Computed values

| crystal | functional | result |
|---|---|---|
| loss of one H atom from adsorbed CH₃C(C)C(C)CHCHCC to the Ru(0001) surface, leaving CH₂C(C)C(C)CHCHCC* and H* | rev-vdW-DF2 | length of the breaking C-H bond in the transition state 1.45 Å; absolute value of the transition-state imaginary frequency, frozen slab 721 1/cm; net QTAIM charge on the adsorbate in the transition state -1.70 e; ZPE difference between transition state and initial state -0.16 eV |
| the reaction cyclo[C(C)CHCHCHCH]* + O* → cyclo[C(C)CCHCHCH]* + OH* on Rh(211) | rev-vdW-DF2 | length of the breaking C-H bond in the transition state 1.79 Å; transition-state H–O distance for the bond being formed 1.03 Å; absolute value of the transition-state imaginary frequency, frozen slab 97 1/cm; net QTAIM charge on the adsorbate in the transition state -1.18 e; ZPE difference between transition state and initial state -0.09 eV |